First-principles data

La5AgS8 in F-43m / LDA (remark: doubtful: it includes the strain energy of another functional's geometry) / heat of formation: -1.9 eV/atom
monoclinic Pb4STe3 in C2/m, monoclinic / PET-OMat-S (machine-learned potential) / heat of formation: -0.4 eV/atom
hexagonal Fe3Pb in P6_3/mmc, hexagonal / MS-B86bl / heat of formation: 0.2 eV/atom
cubic Cd4TeSe3 in Pm-3m, cubic / PBEsol / heat of formation: -0.4 eV/atom